Computed values

An O atom (of a hydroxyl; neighbours In at 2.20 Å (which has 5 O), In at 2.32 Å (4 O), In at 2.33 Å (6 O); H at 1.021 Å; 1.02 Å from the defect) at interstitial H (charge -1; as a hydroxyl; nearest metals In at 2.5 Å, In at 2.7 Å, Ga at 2.8 Å, In at 2.8 Å and In at 2.9 Å) in a-InGaZnO (In:Ga:Zn = 2:2:1) was studied in DFT-r2SCAN (remark: such values missed their lab check; a learned potential made the glass; metals trap two of the electrons, and in HSE06 such forms are almost never as stable as charge +1; the sign means little, as η is near 1), where its ¹⁷O quadrupole coupling C_Q (eQV_zz/h) equals 3.04 MHz and its quadrupole asymmetry parameter η equals 0.93.